DFT results

Ag2InGaTe4 (I-4); Boltzmann equation in r2SCAN; share of the lattice thermal conductivity that is tunnelling between modes at 300 K by the Boltzmann equation in r2SCAN 4.53 %; ratio of the best direction's lattice thermal conductivity to the worst's at 300 K by the Boltzmann equation in r2SCAN 1.02; lattice thermal conductivity in its worst direction at 300 K by the Boltzmann equation in r2SCAN 1.67 W/(m K); mean width of the phonons, as a share of their frequency, at 300 K by the Boltzmann equation in r2SCAN 4.00 %; mean lattice thermal conductivity at 300 K by the Boltzmann equation in r2SCAN 1.69 W/(m K); mean lattice thermal conductivity in r2SCAN at 300 K in grains of 50 nm 0.7 W/(m K)
ordered Mg0.25Zn0.75O (No. 8); Boltzmann equation in r2SCAN+rVV10; share of the lattice thermal conductivity that is tunnelling between modes at 300 K by the Boltzmann equation in r2SCAN 0.63 %; ratio of the best direction's lattice thermal conductivity to the worst's at 300 K by the Boltzmann equation in r2SCAN 1.23; lattice thermal conductivity in its worst direction at 300 K by the Boltzmann equation in r2SCAN 25.60 W/(m K); mean width of the phonons, as a share of their frequency, at 300 K by the Boltzmann equation in r2SCAN 0.88 %; mean lattice thermal conductivity at 300 K by the Boltzmann equation in r2SCAN 27.88 W/(m K); mean lattice thermal conductivity in r2SCAN with dispersion forces at 300 K in grains of 20 nm 7.35 W/(m K)
HgGa4As4Se (No. 160); Boltzmann equation in r2SCAN+rVV10; share of the lattice thermal conductivity that is tunnelling between modes at 300 K by the Boltzmann equation in r2SCAN 4.23 %; ratio of the best direction's lattice thermal conductivity to the worst's at 300 K by the Boltzmann equation in r2SCAN 5.64; lattice thermal conductivity in its worst direction at 300 K by the Boltzmann equation in r2SCAN 0.91 W/(m K); mean width of the phonons, as a share of their frequency, at 300 K by the Boltzmann equation in r2SCAN 3.67 %; mean lattice thermal conductivity in r2SCAN with dispersion forces at 300 K 3.71 W/(m K)
Ca3Al3N5 (P-1); Boltzmann equation in r2SCAN; share of the lattice thermal conductivity that is tunnelling between modes at 300 K by the Boltzmann equation in r2SCAN 11.00 %; ratio of the best direction's lattice thermal conductivity to the worst's at 300 K by the Boltzmann equation in r2SCAN 1.39; lattice thermal conductivity in its worst direction at 300 K by the Boltzmann equation in r2SCAN 4.67 W/(m K); mean width of the phonons, as a share of their frequency, in r2SCAN at 300 K 1.6 %; mean lattice thermal conductivity at 300 K by the Boltzmann equation in r2SCAN 5.38 W/(m K)
AgZn2AlTe4 (No. 121); Boltzmann equation in r2SCAN+rVV10; share of the lattice thermal conductivity that is tunnelling between modes at 300 K by the Boltzmann equation in r2SCAN 2.00 %; ratio of the best direction's lattice thermal conductivity to the worst's at 300 K by the Boltzmann equation in r2SCAN 1.15; lattice thermal conductivity in its worst direction at 300 K by the Boltzmann equation in r2SCAN 4.08 W/(m K); mean width of the phonons, as a share of their frequency, at 300 K by the Boltzmann equation in r2SCAN 1.40 %; mean lattice thermal conductivity in r2SCAN with dispersion forces at 300 K 4.5 W/(m K)
Ga2SiO5 (No. 2); Boltzmann equation in r2SCAN; share of the lattice thermal conductivity that is tunnelling between modes at 300 K by the Boltzmann equation in r2SCAN 7.73 %; ratio of the best direction's lattice thermal conductivity to the worst's at 300 K by the Boltzmann equation in r2SCAN 1.34; lattice thermal conductivity in its worst direction at 300 K by the Boltzmann equation in r2SCAN 6.98 W/(m K); mean width of the phonons, as a share of their frequency, at 300 K by the Boltzmann equation in r2SCAN 1.71 %; mean lattice thermal conductivity at 300 K by the Boltzmann equation in r2SCAN 8.09 W/(m K); mean lattice thermal conductivity in r2SCAN at 300 K in grains of 20 nm 2.7 W/(m K)
LiVN2 (Pna21); Boltzmann equation in r2SCAN; share of the lattice thermal conductivity that is tunnelling between modes at 300 K by the Boltzmann equation in r2SCAN 2.39 %; ratio of the best direction's lattice thermal conductivity to the worst's at 300 K by the Boltzmann equation in r2SCAN 1.12; lattice thermal conductivity in its worst direction at 300 K by the Boltzmann equation in r2SCAN 13.86 W/(m K); mean width of the phonons, as a share of their frequency, at 300 K by the Boltzmann equation in r2SCAN 1.23 %; mean lattice thermal conductivity in r2SCAN at 300 K 14.79 W/(m K)
Rb2HgSnTe4 (No. 121); Boltzmann equation in r2SCAN+rVV10; share of the lattice thermal conductivity that is tunnelling between modes at 300 K by the Boltzmann equation in r2SCAN 11.09 %; ratio of the best direction's lattice thermal conductivity to the worst's at 300 K by the Boltzmann equation in r2SCAN 1.79; lattice thermal conductivity in its worst direction at 300 K by the Boltzmann equation in r2SCAN 0.53 W/(m K); mean width of the phonons, as a share of their frequency, at 300 K by the Boltzmann equation in r2SCAN 3.76 %; mean lattice thermal conductivity at 300 K by the Boltzmann equation in r2SCAN 0.67 W/(m K)
Li2InAlTe4 (No. 82); Boltzmann equation in r2SCAN; share of the lattice thermal conductivity that is tunnelling between modes at 300 K by the Boltzmann equation in r2SCAN 1.06 %; ratio of the best direction's lattice thermal conductivity to the worst's at 300 K by the Boltzmann equation in r2SCAN 1.39; lattice thermal conductivity in its worst direction at 300 K by the Boltzmann equation in r2SCAN 4.41 W/(m K); mean width of the phonons, as a share of their frequency, at 300 K by the Boltzmann equation in r2SCAN 1.20 %; mean lattice thermal conductivity in r2SCAN at 300 K 4.98 W/(m K)
Na2ZnSiTe4 (No. 121); Boltzmann equation in r2SCAN+rVV10; share of the lattice thermal conductivity that is tunnelling between modes at 300 K by the Boltzmann equation in r2SCAN 18.66 %; ratio of the best direction's lattice thermal conductivity to the worst's at 300 K by the Boltzmann equation in r2SCAN 2.73; lattice thermal conductivity in its worst direction at 300 K by the Boltzmann equation in r2SCAN 0.45 W/(m K); mean width of the phonons, as a share of their frequency, at 300 K by the Boltzmann equation in r2SCAN 7.44 %; mean lattice thermal conductivity at 300 K by the Boltzmann equation in r2SCAN 0.70 W/(m K)
thallium bismuth telluride (No. 166); Boltzmann equation in r2SCAN; share of the lattice thermal conductivity that is tunnelling between modes at 300 K by the Boltzmann equation in r2SCAN 15.64 %; ratio of the best direction's lattice thermal conductivity to the worst's at 300 K by the Boltzmann equation in r2SCAN 1.32; lattice thermal conductivity in its worst direction at 300 K by the Boltzmann equation in r2SCAN 0.70 W/(m K); mean width of the phonons, as a share of their frequency, at 300 K by the Boltzmann equation in r2SCAN 5.60 %; mean lattice thermal conductivity at 300 K by the Boltzmann equation in r2SCAN 0.85 W/(m K)
B20 ruthenium monosilicide; Boltzmann equation in r2SCAN; share of the lattice thermal conductivity that is tunnelling between modes at 300 K by the Boltzmann equation in r2SCAN 1.05 %; ratio of the best direction's lattice thermal conductivity to the worst's at 300 K by the Boltzmann equation in r2SCAN 1.00; lattice thermal conductivity in its worst direction at 300 K by the Boltzmann equation in r2SCAN 16.02 W/(m K); mean width of the phonons, as a share of their frequency, at 300 K by the Boltzmann equation in r2SCAN 0.65 %; mean lattice thermal conductivity in r2SCAN at 300 K 16.0 W/(m K)
RhPBr2 (No. 156); Boltzmann equation in r2SCAN+rVV10; share of the lattice thermal conductivity that is tunnelling between modes at 300 K by the Boltzmann equation in r2SCAN 0.00 %; ratio of the best direction's lattice thermal conductivity to the worst's at 300 K by the Boltzmann equation in r2SCAN 10.29; lattice thermal conductivity in r2SCAN with dispersion forces at 300 K in the worst direction 1.64 W/(m K); mean width of the phonons, as a share of their frequency, in r2SCAN with dispersion forces at 300 K 0.6 %; mean lattice thermal conductivity at 300 K by the Boltzmann equation in r2SCAN 11.77 W/(m K)
Ge2Te3 (No. 162); Boltzmann equation in r2SCAN+rVV10; share of the lattice thermal conductivity that is tunnelling between modes at 300 K by the Boltzmann equation in r2SCAN 6.00 %; mean width of the phonons, as a share of their frequency, in r2SCAN with dispersion forces at 300 K 2.5 %
X2-Lu2SiO5 (C2/c); Boltzmann equation in r2SCAN; share of the lattice thermal conductivity that is tunnelling between modes at 300 K by the Boltzmann equation in r2SCAN 10.96 %; ratio of the best direction's lattice thermal conductivity to the worst's at 300 K by the Boltzmann equation in r2SCAN 1.16; lattice thermal conductivity in r2SCAN at 300 K in the worst direction 3.20 W/(m K); mean width of the phonons, as a share of their frequency, at 300 K by the Boltzmann equation in r2SCAN 1.83 %; mean lattice thermal conductivity at 300 K by the Boltzmann equation in r2SCAN 3.53 W/(m K) [expt.: thermal conductivity 4.9 W/(m K) (monoclinic, single crystal, 303 K, undoped)]
PdS2 (C2/c); Boltzmann equation in r2SCAN; share of the lattice thermal conductivity that is tunnelling between modes at 300 K by the Boltzmann equation in r2SCAN 0.34 %; ratio of the best direction's lattice thermal conductivity to the worst's at 300 K by the Boltzmann equation in r2SCAN 2.84; lattice thermal conductivity in its worst direction at 300 K by the Boltzmann equation in r2SCAN 9.69 W/(m K); mean width of the phonons, as a share of their frequency, at 300 K by the Boltzmann equation in r2SCAN 0.53 %; mean lattice thermal conductivity in r2SCAN at 300 K 19.3 W/(m K)
strontium aluminate (No. 14); Boltzmann equation in r2SCAN; share of the lattice thermal conductivity that is tunnelling between modes at 300 K by the Boltzmann equation in r2SCAN 26.66 %; mean width of the phonons, as a share of their frequency, at 300 K by the Boltzmann equation in r2SCAN 1.96 %
In6MoO12 (No. 148); Boltzmann equation in r2SCAN; share of the lattice thermal conductivity that is tunnelling between modes at 300 K by the Boltzmann equation in r2SCAN 34.13 %; ratio of the lattice thermal conductivity in r2SCAN at 300 K in the best direction to that in the worst 1.2; lattice thermal conductivity in r2SCAN at 300 K in the worst direction 2.07 W/(m K); mean width of the phonons, as a share of their frequency, in r2SCAN at 300 K 5.9 %; mean lattice thermal conductivity at 300 K by the Boltzmann equation in r2SCAN 2.21 W/(m K)
InGeTe3 (No. 162); Boltzmann equation in r2SCAN+rVV10 (remark: relaxed again to a c axis 7% shorter than its try's); share of the lattice thermal conductivity that is tunnelling between modes at 300 K by the Boltzmann equation in r2SCAN 6.05 %; mean width of the phonons, as a share of their frequency, at 300 K by the Boltzmann equation in r2SCAN 2.78 %
ordered Mg0.2Cd0.8O (No. 82); Boltzmann equation in r2SCAN; share of the lattice thermal conductivity that is tunnelling between modes at 300 K by the Boltzmann equation in r2SCAN 1.93 %; ratio of the best direction's lattice thermal conductivity to the worst's at 300 K by the Boltzmann equation in r2SCAN 1.26; lattice thermal conductivity in its worst direction at 300 K by the Boltzmann equation in r2SCAN 6.60 W/(m K); mean width of the phonons, as a share of their frequency, at 300 K by the Boltzmann equation in r2SCAN 1.31 %; mean lattice thermal conductivity in r2SCAN at 300 K 7.75 W/(m K)
ZnAuGaS3 (No. 1); Boltzmann equation in r2SCAN+rVV10; share of the lattice thermal conductivity that is tunnelling between modes at 300 K by the Boltzmann equation in r2SCAN 8.29 %; ratio of the best direction's lattice thermal conductivity to the worst's at 300 K by the Boltzmann equation in r2SCAN 2.14; lattice thermal conductivity in its worst direction at 300 K by the Boltzmann equation in r2SCAN 0.71 W/(m K); mean width of the phonons, as a share of their frequency, at 300 K by the Boltzmann equation in r2SCAN 4.73 %; mean lattice thermal conductivity at 300 K by the Boltzmann equation in r2SCAN 1.15 W/(m K); mean lattice thermal conductivity in r2SCAN with dispersion forces at 300 K in grains of 20 nm 0.727 W/(m K)
MgAl2SnN4 (I-42m); Boltzmann equation in r2SCAN; share of the lattice thermal conductivity that is tunnelling between modes at 300 K by the Boltzmann equation in r2SCAN 0.17 %; ratio of the best direction's lattice thermal conductivity to the worst's at 300 K by the Boltzmann equation in r2SCAN 1.09; lattice thermal conductivity in its worst direction at 300 K by the Boltzmann equation in r2SCAN 72.67 W/(m K); mean width of the phonons, as a share of their frequency, at 300 K by the Boltzmann equation in r2SCAN 0.26 %; mean lattice thermal conductivity in r2SCAN at 300 K 74.8 W/(m K)
Ag2ScAlO4 (P-3m1); Boltzmann equation in r2SCAN; share of the lattice thermal conductivity that is tunnelling between modes at 300 K by the Boltzmann equation in r2SCAN 1.46 %; ratio of the best direction's lattice thermal conductivity to the worst's at 300 K by the Boltzmann equation in r2SCAN 1.23; lattice thermal conductivity in its worst direction at 300 K by the Boltzmann equation in r2SCAN 18.24 W/(m K); mean width of the phonons, as a share of their frequency, at 300 K by the Boltzmann equation in r2SCAN 1.63 %; mean lattice thermal conductivity in r2SCAN at 300 K 19.6 W/(m K)
Cu2SnBr6 (No. 148); Boltzmann equation in r2SCAN+rVV10 (remark: relaxed again to a c axis 11% shorter than its try's); share of the lattice thermal conductivity that is tunnelling between modes at 300 K by the Boltzmann equation in r2SCAN 11.73 %; ratio of the best direction's lattice thermal conductivity to the worst's at 300 K by the Boltzmann equation in r2SCAN 2.40; lattice thermal conductivity in its worst direction at 300 K by the Boltzmann equation in r2SCAN 0.46 W/(m K); mean width of the phonons, as a share of their frequency, at 300 K by the Boltzmann equation in r2SCAN 4.45 %; mean lattice thermal conductivity at 300 K by the Boltzmann equation in r2SCAN 0.89 W/(m K)
layered hexagonal MgMoN2; Boltzmann equation in r2SCAN; share of the lattice thermal conductivity that is tunnelling between modes at 300 K by the Boltzmann equation in r2SCAN 0.25 %; ratio of the lattice thermal conductivity in r2SCAN at 300 K in the best direction to that in the worst 2.21; lattice thermal conductivity in r2SCAN at 300 K in the worst direction 30.48 W/(m K); mean width of the phonons, as a share of their frequency, in r2SCAN at 300 K 0.4 %; mean lattice thermal conductivity at 300 K by the Boltzmann equation in r2SCAN 54.98 W/(m K)
ZnInPS (No. 160); Boltzmann equation in r2SCAN; share of the lattice thermal conductivity that is tunnelling between modes at 300 K by the Boltzmann equation in r2SCAN 1.00 %; ratio of the best direction's lattice thermal conductivity to the worst's at 300 K by the Boltzmann equation in r2SCAN 1.22; lattice thermal conductivity in its worst direction at 300 K by the Boltzmann equation in r2SCAN 12.29 W/(m K); mean width of the phonons, as a share of their frequency, at 300 K by the Boltzmann equation in r2SCAN 2.00 %; mean lattice thermal conductivity in r2SCAN at 300 K 13.2 W/(m K)
magnesium zirconate (No. 161); Boltzmann equation in r2SCAN; share of the lattice thermal conductivity that is tunnelling between modes at 300 K by the Boltzmann equation in r2SCAN 3.54 %; ratio of the lattice thermal conductivity in r2SCAN at 300 K in the best direction to that in the worst 1.1; lattice thermal conductivity in r2SCAN at 300 K in the worst direction 10.27 W/(m K); mean width of the phonons, as a share of their frequency, in r2SCAN at 300 K 1.5 %; mean lattice thermal conductivity at 300 K by the Boltzmann equation in r2SCAN 10.60 W/(m K)
KMgBO3 (No. 198); Boltzmann equation in r2SCAN; share of the lattice thermal conductivity that is tunnelling between modes at 300 K by the Boltzmann equation in r2SCAN 15.70 %; ratio of the best direction's lattice thermal conductivity to the worst's at 300 K by the Boltzmann equation in r2SCAN 1.00; lattice thermal conductivity in its worst direction at 300 K by the Boltzmann equation in r2SCAN 2.43 W/(m K); mean width of the phonons, as a share of their frequency, at 300 K by the Boltzmann equation in r2SCAN 3.09 %; mean lattice thermal conductivity at 300 K by the Boltzmann equation in r2SCAN 2.43 W/(m K)
tin tungstate (No. 52); Boltzmann equation in r2SCAN; share of the lattice thermal conductivity that is tunnelling between modes at 300 K by the Boltzmann equation in r2SCAN 34.14 %; ratio of the lattice thermal conductivity in r2SCAN at 300 K in the best direction to that in the worst 1.19; lattice thermal conductivity in r2SCAN at 300 K in the worst direction 1.52 W/(m K); mean width of the phonons, as a share of their frequency, in r2SCAN at 300 K 6.9 %; mean lattice thermal conductivity at 300 K by the Boltzmann equation in r2SCAN 1.67 W/(m K)
AgZnInS3 (No. 8); Boltzmann equation in r2SCAN+rVV10; share of the lattice thermal conductivity that is tunnelling between modes at 300 K by the Boltzmann equation in r2SCAN 4.24 %; ratio of the best direction's lattice thermal conductivity to the worst's at 300 K by the Boltzmann equation in r2SCAN 1.56; lattice thermal conductivity in its worst direction at 300 K by the Boltzmann equation in r2SCAN 1.61 W/(m K); mean width of the phonons, as a share of their frequency, at 300 K by the Boltzmann equation in r2SCAN 2.50 %; mean lattice thermal conductivity at 300 K by the Boltzmann equation in r2SCAN 2.01 W/(m K)
AgMg2InTe4 (No. 121); Boltzmann equation in r2SCAN; share of the lattice thermal conductivity that is tunnelling between modes at 300 K by the Boltzmann equation in r2SCAN 2.43 %; ratio of the lattice thermal conductivity in r2SCAN at 300 K in the best direction to that in the worst 1.05; lattice thermal conductivity in r2SCAN at 300 K in the worst direction 2.75 W/(m K); mean width of the phonons, as a share of their frequency, in r2SCAN at 300 K 1.5 %; mean lattice thermal conductivity at 300 K by the Boltzmann equation in r2SCAN 2.85 W/(m K)
ScAl(BO3)2 (No. 148); Boltzmann equation in r2SCAN; share of the lattice thermal conductivity that is tunnelling between modes at 300 K by the Boltzmann equation in r2SCAN 1.79 %; ratio of the lattice thermal conductivity in r2SCAN at 300 K in the best direction to that in the worst 1.15; lattice thermal conductivity in r2SCAN at 300 K in the worst direction 19.79 W/(m K); mean width of the phonons, as a share of their frequency, in r2SCAN at 300 K 0.8 %; mean lattice thermal conductivity at 300 K by the Boltzmann equation in r2SCAN 21.80 W/(m K)